Formula, Case, Theory, Remark, Energy above the average of the two neighbouring charge states (positive values indicate a form that is never stable) [eV]
amorphous InGaZnO4 cooled from the melt at 3 K/ps, "O vacancy (charge +1; the missing O was bonded to 3 In; nearest metals In at 1.8 Å, In at 2.3 Å, In at 2.4 Å, Ga at 2.9 Å and Ga at 3.5 Å)", hybrid DFT (HSE06), not checked against measurements; a learned potential made the glass; it may ionize in a larger cell, 0.51